Computed values

## silicon replacing Hf at the (100) twin boundary in monoclinic HfO2, in charge state 0, with 1.10 nm² of boundary area per solute atom
r2SCAN results
remark: not checked against measurements
minimum segregation energy over all sites, relative to a substitutional site in bulk HfO2 (negative if bound): -0.05 eV